Computed values

formula & system & theory & remark & E_m for migration 10 Å away from the lowest-energy site [eV] \\
\hline
interstitial Ge in amorphous InGaZnO4 & +4 charge state, average over supercells & DD-PBE0 on r2SCAN geometries & not checked against measurements; a learned potential made the glass; a lower path may be missing & 4.13 \\
interstitial Y in amorphous SiOCN containing 11% H & +1 charge state, average over supercells & PBEsol on r2SCAN geometries & not checked against measurements; the glass is a bond-switching model; an electronic state is unsure; a lower path may be missing & 3.34 \\
interstitial Zn in amorphous Na2Si2O5 & +2 charge state, average over supercells & r2SCAN & not checked against measurements; a learned potential made the glass; a lower path may be missing & 1.77 \\
interstitial Ti in amorphous LaAlO3 & +4 charge state, average over supercells & DD-PBE0 on r2SCAN geometries & not checked against measurements; a learned potential made the glass; a lower path may be missing & 4.24 \\
interstitial Ge in amorphous ZrO2 & +4 charge state, average over supercells & r2SCAN & not checked against measurements; a learned potential made the glass; a lower path may be missing; a saddle is unconfirmed & 4.11 \\
interstitial Ga in amorphous La2Si2O7 & +3 charge state, average over supercells & r2SCAN & not checked against measurements; a learned potential made the glass; a lower path may be missing & 3.36 \\
interstitial Na in amorphous Ga2O3 & +1 charge state, average over supercells & DD-PBE0 on r2SCAN geometries & not checked against measurements; a learned potential made the glass & 2.43 \\